First-principles data

[HSE] wurtzite GaN [P63mc], interstitial F next to interstitial F, charge -1, spin 1/2, about Cs symmetry, nucleus: Ga with 4 N at 1.90 to 1.97 Å, 1.9 Å from the atom with the most spin, mean of 2 alike (remark: the sign means little, as η is near 1): CQ(⁶⁹Ga) = 21.0 MHz, quadrupole asymmetry parameter = 0.98